Relaxed structures from a DFT study of the reaction Zn(CH3)2(g) + H* → ZnCH3* + CH4(g) (exchange with a surface group; the molecule's C atom bonds to the surface group's H atom, and the rest of the molecule stays on the surface) at a surface P atom on H-covered InP(001)-2×2

They can include metastable forms and reference structures, such as a clean host or a free molecule. Learned potentials proposed many of the starting structures, and made any amorphous part.

A slab (C2H22In24P32Zn), relaxed in r2SCAN+rVV10 with the first 28 atoms held:
81
Lattice="11.7716 0 0 0 11.7716 0 0 0 27.5" pbc="T T F"
H 0.703 0.703 6
H 6.588 0.703 6
H 2.24 2.24 6
H 8.126 2.24 6
H 5.183 5.183 6
H 11.069 5.183 6
H 0.703 6.588 6
H 6.588 6.588 6
H 2.24 8.126 6
H 8.126 8.126 6
H 5.183 11.069 6
H 11.069 11.069 6
P 1.472 1.472 6.929
P 7.357 1.472 6.929
P 4.414 4.414 6.929
P 10.3 4.414 6.929
P 1.472 7.357 6.929
P 7.357 7.357 6.929
P 4.414 10.3 6.929
P 10.3 10.3 6.929
In 2.943 0 8.4
In 8.829 0 8.4
In 0 2.943 8.4
In 5.886 2.943 8.4
In 2.943 5.886 8.4
In 8.829 5.886 8.4
In 0 8.829 8.4
In 5.886 8.829 8.4
P 4.464 1.455 9.876
P 10.236 1.565 9.879
P 7.45 4.347 9.863
P 1.452 4.465 9.87
P 10.353 7.337 9.878
P 4.348 7.45 9.877
P 1.562 10.236 9.861
P 7.338 10.351 9.866
In 0.042 0.03 11.143
In 5.921 5.909 11.135
In 2.996 3.006 11.223
In 8.89 8.9 11.213
In 5.926 0.029 11.475
In 8.885 3.021 11.537
In 0.044 5.914 11.484
In 3 8.911 11.532
P 7.4 7.382 12.537
P 1.524 1.484 12.559
P 4.479 4.471 12.588
P 10.365 10.361 12.586
P 7.394 1.512 13.057
P 10.363 4.472 13.095
P 1.507 7.412 13.062
P 4.469 10.368 13.082
In 6.012 8.64 14.244
In 2.916 0.281 14.33
In 0.118 2.72 14.269
In 5.681 3.037 14.294
In 3.207 5.864 14.27
In 8.808 6.192 14.28
In 11.573 8.95 14.305
In 9.119 11.766 14.281
P 2.263 3.708 15.447
P 8.155 9.599 15.447
P 6.674 5.189 15.458
P 0.747 11.113 15.485
P 10.956 0.906 15.82
P 3.825 2.153 15.828
P 5.11 6.76 15.756
P 9.711 8.035 15.814
H 3.408 9.385 16.229
H 4.608 10.669 16.47
H 1.922 4.045 16.778
H 6.985 4.908 16.81
H 7.815 9.923 16.783
H 1.071 10.799 16.824
C 4.083 9.84 16.962
Zn 5.379 8.574 17.704
H 3.475 10.281 17.756
H 7.611 7.477 18.214
C 6.753 7.792 18.816
H 6.369 6.905 19.328
H 7.118 8.486 19.577

A slab (C2H22In24P32Zn), relaxed in r2SCAN+rVV10 with the first 28 atoms held:
81
Lattice="11.7716 0 0 0 11.7716 0 0 0 27.5" pbc="T T F"
H 0.703 0.703 6
H 6.588 0.703 6
H 2.24 2.24 6
H 8.126 2.24 6
H 5.183 5.183 6
H 11.069 5.183 6
H 0.703 6.588 6
H 6.588 6.588 6
H 2.24 8.126 6
H 8.126 8.126 6
H 5.183 11.069 6
H 11.069 11.069 6
P 1.472 1.472 6.929
P 7.357 1.472 6.929
P 4.414 4.414 6.929
P 10.3 4.414 6.929
P 1.472 7.357 6.929
P 7.357 7.357 6.929
P 4.414 10.3 6.929
P 10.3 10.3 6.929
In 2.943 0 8.4
In 8.829 0 8.4
In 0 2.943 8.4
In 5.886 2.943 8.4
In 2.943 5.886 8.4
In 8.829 5.886 8.4
In 0 8.829 8.4
In 5.886 8.829 8.4
P 4.464 1.454 9.876
P 10.236 1.564 9.879
P 7.451 4.347 9.863
P 1.452 4.464 9.87
P 10.353 7.337 9.877
P 4.348 7.45 9.877
P 1.561 10.236 9.861
P 7.337 10.352 9.866
In 0.041 0.03 11.145
In 5.922 5.909 11.135
In 2.995 3.005 11.223
In 8.89 8.9 11.213
In 5.926 0.029 11.476
In 8.885 3.02 11.538
In 0.042 5.912 11.483
In 3 8.911 11.53
P 7.401 7.381 12.537
P 1.525 1.483 12.56
P 4.479 4.47 12.586
P 10.362 10.362 12.587
P 7.394 1.513 13.06
P 10.363 4.471 13.096
P 1.505 7.412 13.059
P 4.469 10.368 13.082
In 6.013 8.64 14.242
In 2.918 0.281 14.332
In 0.118 2.718 14.27
In 5.682 3.04 14.295
In 3.205 5.864 14.266
In 8.807 6.19 14.281
In 11.572 8.949 14.301
In 9.119 11.765 14.286
P 2.263 3.709 15.445
P 8.155 9.595 15.447
P 6.669 5.194 15.461
P 0.75 11.109 15.485
P 10.96 0.903 15.823
P 3.826 2.156 15.829
P 5.105 6.764 15.752
P 9.713 8.033 15.814
H 3.438 9.434 16.268
H 4.685 10.681 16.464
H 1.922 4.048 16.777
H 6.977 4.913 16.813
H 7.813 9.918 16.784
H 1.075 10.792 16.823
C 4.146 9.876 16.979
Zn 5.408 8.568 17.707
H 3.571 10.346 17.782
H 7.601 7.39 18.211
C 6.75 7.721 18.813
H 6.328 6.836 19.298
H 7.132 8.381 19.595

A slab (C2H22In24P32Zn), relaxed in r2SCAN+rVV10 with the first 28 atoms held:
81
Lattice="11.7716 0 0 0 11.7716 0 0 0 27.5" pbc="T T F"
H 0.703 0.703 6
H 6.588 0.703 6
H 2.24 2.24 6
H 8.126 2.24 6
H 5.183 5.183 6
H 11.069 5.183 6
H 0.703 6.588 6
H 6.588 6.588 6
H 2.24 8.126 6
H 8.126 8.126 6
H 5.183 11.069 6
H 11.069 11.069 6
P 1.472 1.472 6.929
P 7.357 1.472 6.929
P 4.414 4.414 6.929
P 10.3 4.414 6.929
P 1.472 7.357 6.929
P 7.357 7.357 6.929
P 4.414 10.3 6.929
P 10.3 10.3 6.929
In 2.943 0 8.4
In 8.829 0 8.4
In 0 2.943 8.4
In 5.886 2.943 8.4
In 2.943 5.886 8.4
In 8.829 5.886 8.4
In 0 8.829 8.4
In 5.886 8.829 8.4
P 4.468 1.45 9.88
P 10.234 1.565 9.875
P 7.451 4.347 9.863
P 1.449 4.468 9.867
P 10.352 7.338 9.881
P 4.348 7.451 9.875
P 1.566 10.232 9.863
P 7.338 10.351 9.868
In 0.037 0.025 11.133
In 5.921 5.909 11.133
In 2.999 3.012 11.212
In 8.886 8.897 11.219
In 5.933 0.026 11.487
In 8.886 3.017 11.536
In 0.044 5.915 11.486
In 3.004 8.907 11.536
P 1.506 1.502 12.537
P 7.387 7.388 12.541
P 4.476 4.473 12.581
P 10.363 10.364 12.585
P 7.402 1.513 13.067
P 10.361 4.469 13.095
P 1.519 7.4 13.062
P 4.476 10.357 13.099
In 2.916 0.307 14.276
In 0.123 2.727 14.275
In 5.686 3.05 14.288
In 3.241 5.874 14.287
In 8.777 6.161 14.272
In 6 8.606 14.281
In 11.603 8.96 14.284
In 9.134 11.769 14.294
P 2.273 3.709 15.442
P 8.159 9.594 15.44
P 6.641 5.206 15.469
P 0.776 11.112 15.469
P 10.983 0.9 15.827
P 3.83 2.146 15.807
P 5.086 6.776 15.826
P 9.72 8.028 15.755
H 1.931 4.031 16.777
H 6.981 4.898 16.807
H 7.839 9.893 16.79
H 1.102 10.789 16.806
H 7.231 7.172 18.085
H 10.617 10.514 18.079
H 8.462 5.984 18.519
H 0.02 9.264 18.499
Zn 9.461 8.3 18.557
C 8.069 6.976 18.76
C 10.808 9.671 18.75
H 7.673 6.94 19.778
H 10.859 10.063 19.769

A slab (CH18In24P32Zn), relaxed in r2SCAN+rVV10 with the first 28 atoms held:
76
Lattice="11.7716 0 0 0 11.7716 0 0 0 27.5" pbc="T T F"
H 0.703 0.703 6
H 6.588 0.703 6
H 2.24 2.24 6
H 8.126 2.24 6
H 5.183 5.183 6
H 11.069 5.183 6
H 0.703 6.588 6
H 6.588 6.588 6
H 2.24 8.126 6
H 8.126 8.126 6
H 5.183 11.069 6
H 11.069 11.069 6
P 1.472 1.472 6.929
P 7.357 1.472 6.929
P 4.414 4.414 6.929
P 10.3 4.414 6.929
P 1.472 7.357 6.929
P 7.357 7.357 6.929
P 4.414 10.3 6.929
P 10.3 10.3 6.929
In 2.943 0 8.4
In 8.829 0 8.4
In 0 2.943 8.4
In 5.886 2.943 8.4
In 2.943 5.886 8.4
In 8.829 5.886 8.4
In 0 8.829 8.4
In 5.886 8.829 8.4
P 4.465 1.453 9.88
P 10.236 1.563 9.876
P 7.451 4.347 9.863
P 1.45 4.468 9.867
P 10.351 7.338 9.879
P 4.349 7.45 9.876
P 1.566 10.232 9.862
P 7.335 10.353 9.866
In 0.038 0.022 11.134
In 5.922 5.91 11.138
In 2.998 3.013 11.217
In 8.885 8.901 11.215
In 5.931 0.029 11.483
In 8.888 3.019 11.536
In 0.043 5.913 11.483
In 3.002 8.905 11.536
P 1.506 1.5 12.541
P 7.392 7.389 12.538
P 4.479 4.472 12.585
P 10.366 10.358 12.586
P 7.403 1.511 13.061
P 10.363 4.47 13.093
P 1.511 7.401 13.061
P 4.473 10.362 13.094
In 2.914 0.305 14.28
In 0.119 2.726 14.274
In 5.706 3.061 14.288
In 3.229 5.869 14.28
In 8.784 6.171 14.272
In 6.014 8.625 14.268
In 11.572 8.934 14.293
In 9.13 11.765 14.285
P 2.272 3.704 15.442
P 8.162 9.596 15.441
P 6.704 5.163 15.503
P 0.766 11.1 15.462
P 10.978 0.894 15.822
P 3.837 2.149 15.802
P 5.116 6.757 15.783
P 9.708 8.021 15.801
H 1.929 4.029 16.777
H 7.817 9.917 16.776
H 1.102 10.783 16.801
Zn 6.651 5.314 17.736
C 6.592 5.481 19.642
H 5.699 6.029 19.943
H 7.47 6.022 19.999
H 6.576 4.499 20.116

A slab (CH18In24P32Zn), relaxed in r2SCAN+rVV10 with the first 28 atoms held:
76
Lattice="11.7716 0 0 0 11.7716 0 0 0 27.5" pbc="T T F"
H 0.703 0.703 6
H 6.588 0.703 6
H 2.24 2.24 6
H 8.126 2.24 6
H 5.183 5.183 6
H 11.069 5.183 6
H 0.703 6.588 6
H 6.588 6.588 6
H 2.24 8.126 6
H 8.126 8.126 6
H 5.183 11.069 6
H 11.069 11.069 6
P 1.472 1.472 6.929
P 7.357 1.472 6.929
P 4.414 4.414 6.929
P 10.3 4.414 6.929
P 1.472 7.357 6.929
P 7.357 7.357 6.929
P 4.414 10.3 6.929
P 10.3 10.3 6.929
In 2.943 0 8.4
In 8.829 0 8.4
In 0 2.943 8.4
In 5.886 2.943 8.4
In 2.943 5.886 8.4
In 8.829 5.886 8.4
In 0 8.829 8.4
In 5.886 8.829 8.4
P 4.465 1.453 9.88
P 10.237 1.562 9.876
P 7.451 4.346 9.863
P 1.45 4.468 9.867
P 10.352 7.338 9.88
P 4.349 7.449 9.876
P 1.567 10.231 9.863
P 7.335 10.355 9.866
In 0.039 0.022 11.136
In 5.923 5.909 11.138
In 2.999 3.015 11.217
In 8.886 8.903 11.213
In 5.93 0.03 11.484
In 8.889 3.018 11.534
In 0.044 5.913 11.485
In 3.002 8.904 11.536
P 1.507 1.501 12.542
P 7.39 7.393 12.534
P 4.479 4.473 12.587
P 10.366 10.358 12.586
P 7.404 1.511 13.061
P 10.363 4.47 13.092
P 1.513 7.4 13.063
P 4.473 10.361 13.094
In 2.914 0.304 14.28
In 0.118 2.725 14.274
In 5.705 3.059 14.289
In 3.232 5.87 14.285
In 8.782 6.172 14.265
In 6.011 8.622 14.269
In 11.573 8.934 14.294
In 9.128 11.762 14.286
P 2.272 3.705 15.443
P 8.16 9.593 15.441
P 6.702 5.166 15.499
P 0.766 11.099 15.463
P 10.977 0.893 15.822
P 3.837 2.149 15.803
P 5.117 6.758 15.791
P 9.706 8.018 15.799
H 1.93 4.027 16.778
H 7.818 9.915 16.777
H 1.102 10.783 16.801
Zn 6.773 5.298 17.73
C 6.824 5.467 19.636
H 7.832 5.726 19.964
H 6.139 6.248 19.965
H 6.537 4.528 20.112

A slab (CH18In24P32Zn), relaxed in r2SCAN+rVV10 with the first 28 atoms held:
76
Lattice="11.7716 0 0 0 11.7716 0 0 0 27.5" pbc="T T F"
H 0.703 0.703 6
H 6.588 0.703 6
H 2.24 2.24 6
H 8.126 2.24 6
H 5.183 5.183 6
H 11.069 5.183 6
H 0.703 6.588 6
H 6.588 6.588 6
H 2.24 8.126 6
H 8.126 8.126 6
H 5.183 11.069 6
H 11.069 11.069 6
P 1.472 1.472 6.929
P 7.357 1.472 6.929
P 4.414 4.414 6.929
P 10.3 4.414 6.929
P 1.472 7.357 6.929
P 7.357 7.357 6.929
P 4.414 10.3 6.929
P 10.3 10.3 6.929
In 2.943 0 8.4
In 8.829 0 8.4
In 0 2.943 8.4
In 5.886 2.943 8.4
In 2.943 5.886 8.4
In 8.829 5.886 8.4
In 0 8.829 8.4
In 5.886 8.829 8.4
P 4.465 1.453 9.88
P 10.236 1.563 9.876
P 7.451 4.347 9.863
P 1.45 4.467 9.866
P 10.351 7.339 9.88
P 4.348 7.45 9.876
P 1.567 10.231 9.862
P 7.336 10.353 9.866
In 0.038 0.022 11.134
In 5.922 5.909 11.136
In 2.997 3.013 11.217
In 8.885 8.901 11.216
In 5.931 0.029 11.483
In 8.888 3.018 11.536
In 0.043 5.913 11.483
In 3.002 8.905 11.537
P 1.507 1.499 12.541
P 7.391 7.389 12.538
P 4.477 4.474 12.584
P 10.366 10.359 12.586
P 7.403 1.511 13.06
P 10.364 4.47 13.093
P 1.512 7.4 13.062
P 4.474 10.361 13.095
In 2.915 0.305 14.281
In 0.12 2.726 14.274
In 5.706 3.063 14.285
In 3.232 5.871 14.282
In 8.786 6.172 14.27
In 6.012 8.622 14.271
In 11.573 8.934 14.292
In 9.13 11.764 14.286
P 2.273 3.705 15.441
P 8.162 9.594 15.441
P 6.702 5.166 15.5
P 0.766 11.1 15.463
P 10.979 0.895 15.822
P 3.839 2.151 15.802
P 5.116 6.756 15.791
P 9.71 8.021 15.8
H 1.929 4.028 16.776
H 7.819 9.917 16.776
H 1.102 10.783 16.801
Zn 6.686 5.229 17.736
C 6.629 5.317 19.646
H 5.893 4.61 20.033
H 6.346 6.321 19.968
H 7.601 5.074 20.076

A slab (CH18In24P32Zn), relaxed in r2SCAN+rVV10 with the first 28 atoms held:
76
Lattice="11.7716 0 0 0 11.7716 0 0 0 27.5" pbc="T T F"
H 0.703 0.703 6
H 6.588 0.703 6
H 2.24 2.24 6
H 8.126 2.24 6
H 5.183 5.183 6
H 11.069 5.183 6
H 0.703 6.588 6
H 6.588 6.588 6
H 2.24 8.126 6
H 8.126 8.126 6
H 5.183 11.069 6
H 11.069 11.069 6
P 1.472 1.472 6.929
P 7.357 1.472 6.929
P 4.414 4.414 6.929
P 10.3 4.414 6.929
P 1.472 7.357 6.929
P 7.357 7.357 6.929
P 4.414 10.3 6.929
P 10.3 10.3 6.929
In 2.943 0 8.4
In 8.829 0 8.4
In 0 2.943 8.4
In 5.886 2.943 8.4
In 2.943 5.886 8.4
In 8.829 5.886 8.4
In 0 8.829 8.4
In 5.886 8.829 8.4
P 4.465 1.454 9.881
P 10.239 1.56 9.876
P 7.452 4.346 9.862
P 1.449 4.47 9.867
P 10.351 7.338 9.88
P 4.351 7.448 9.876
P 1.566 10.232 9.861
P 7.333 10.356 9.865
In 0.04 0.021 11.138
In 5.924 5.908 11.137
In 2.999 3.017 11.215
In 8.886 8.904 11.211
In 5.928 0.029 11.486
In 8.89 3.016 11.532
In 0.045 5.916 11.486
In 3.002 8.904 11.535
P 1.507 1.502 12.541
P 7.388 7.396 12.532
P 4.481 4.473 12.587
P 10.367 10.356 12.588
P 7.405 1.511 13.06
P 10.363 4.469 13.09
P 1.516 7.401 13.065
P 4.472 10.358 13.095
In 2.914 0.304 14.278
In 0.117 2.723 14.273
In 5.705 3.058 14.288
In 3.238 5.872 14.289
In 8.778 6.172 14.258
In 6.007 8.616 14.272
In 11.573 8.932 14.296
In 9.127 11.76 14.287
P 2.273 3.702 15.441
P 8.159 9.589 15.44
P 6.697 5.171 15.498
P 0.765 11.098 15.464
P 10.976 0.893 15.823
P 3.838 2.146 15.802
P 5.116 6.761 15.806
P 9.706 8.013 15.798
H 1.934 4.029 16.776
H 7.816 9.914 16.775
H 1.1 10.78 16.802
Zn 6.926 5.226 17.72
C 7.129 5.353 19.617
H 7.878 6.108 19.863
H 7.453 4.399 20.036
H 6.185 5.637 20.085
